Q: What does r2SCAN+SOC give for skippenite (Bi2TeSe2) (space group #166)?
A: The hole-band spin splitting is 0.00 meV, the linear spin-splitting coefficient for holes is 0.00 eV Å, the conduction-band spin splitting is 0.00 meV and the linear spin-splitting coefficient of the conduction band is 0.00 eV Å.

Q: What does DFT-HSE06 give for SrCaSi (space group #129)?
A: The calculated direct band gap is 1.09 eV and the calculated Eg (with SOC) is 0.85 eV.

Q: What does DFT-r2SCAN give for Y5Ir2O12 (space group #12)?
A: The shear modulus is 69.8 GPa, the modulus of elasticity is 183 GPa, the Poisson's coefficient ν is 0.31, the D_calc is 6.74 g/cm³, the inverse volume compressibility is 163 GPa and the universal anisotropic index is 0.25.

Q: What does DFT-r2SCAN give for Ba2Mg2SnSi (space group #99)?
A: The electron occupation of the 5p subshell per barium atom is 6.0, the occupied Ba 5p band center relative to the Fermi level is -14.22 eV, the electron occupation of the 5s subshell per tin atom is 1.7, the occupied Sn 5s band center relative to the Fermi level is -7.21 eV, the electron occupation of the 5p subshell per tin atom is 4.5 and the occupied Sn 5p band center relative to the Fermi level is -1.77 eV.